With r²SCAN, we obtain for the (010) surface of Ba2CN2Br2 (C2/m) (11.5 Å film) a specific surface energy of 0.4 J m⁻². With r²SCAN, we obtain for the point defect Cs_Ba (12-fold site) in trigonal Ta2SrBa3O9 (P-3m1, #164) (with 11.1% cesium) a lattice parameter a of 6.024 Å, a cell length c of 7.412 Å, an average of the 12 shortest interatomic distances from the doping site of 3.110 Å and a change in average atomic volume of -0.055 %. Calculations on the (110) face of tetragonal Al4Ni2PtRu (P4mm, #99) (d_slab = 10.6 Å) with r²SCAN yield a specific surface energy of 1.7 J m⁻². With TM, we obtain for cubic AlCuAgTi (F-43m, #216) a DOS near E_F (about ±0.4 eV) of 0.559 states/eV per atom. With LDA, we obtain for the point defect Ge_Al in tetragonal AlTlAg2S4 (I-4, #82) (1 in every 4 substituted) a theoretical E_LUMO − E_HOMO of 0.000 eV. With r²SCAN, we obtain for monoclinic ordered Ge1.5Si1.5N4 (Cc, #9) an electron band mass of 0.37 m₀. Calculations on the (010) face of orthorhombic BiWSc2O8 (Cmmm, #65) (d_slab = 6.9 Å) with WC yield a DOS near E_F (about ±0.2 eV) of 0.138 states/eV per atom. With GGA-PBEsol, we obtain for Ba substituting for La in a sheet of LaFI2 (1 in 9) a substitutional energy of 2.0 eV. With GGA-PBEsol, we obtain for the neutral point defect V_Pd (site 5 of 5) in tetragonal ordered Zr0.5Ti0.5Pd7 (P4/mmm, #123) (32 atoms per supercell, pure elements as reference) a defect formation energy of 1.8 eV. With r2SCAN+D3(BJ), we obtain for W4TeS7 (Pm) a density ρ of 7.740 g cm⁻³, an average nearest-neighbor distance ⟨d_NN⟩ of 2.435 Å, a lattice parameter a of 5.806 Å, a unit-cell edge length b of 3.238 Å, a cell length c of 12.43 Å and an interaxial angle β in the conventional cell of 93.52 degrees. With TASK, we obtain for tetragonal Ag2MgGeSe4 (I-4, #82) an orientationally averaged effective hole mass (harmonic average) of 0.521 m₀. Calculations on the neutral point defect V_Sb (4-fold site) in tetragonal ZnPd4Ca2Sb3 (P-4m2, #115) (30-atom simulation cell) with AM05 yield a DOS near E_F (about ±0.4 eV) of 0.511 states/eV per atom. Calculations on the neutral point defect V_Ba in tetragonal Ga2Pt2Ba (P4/nmm, #129) (30 atoms per supercell, pure elements as reference) with BEEF-vdW (remark: doubtful: it includes the strain energy of another functional's geometry) yield a defect formation energy of 2.9 eV. With HSE, we obtain for trigonal Al6NiCuTi4 (P-3m1, #164) a DOS near E_F (about ±0.4 eV) of 0.367 states/eV per atom, a near-E_F spin polarization of -30.17 % and a maximum atom-resolved spin moment of 1.033 Bohr magnetons. With LDA, we obtain for the point defect Si_Tl (6-fold site) in orthorhombic Tl5Nb2S4Cl9 (Immm, #71) (1 in every 10 substituted) (remark: doubtful: it includes the strain energy of another functional's geometry) a substitutional energy of 2.6 eV. With mBEEF, we obtain for tetragonal La5SiTe4 (I4/m, #87) a DOS near E_F (about ±0.4 eV) of 0.590 states/eV per atom.